Calculations on ordered GaSe0.5S0.5 (No. 160) with LDA yield a harmonic mean of the directional hole effective masses of 0.275 mₑ.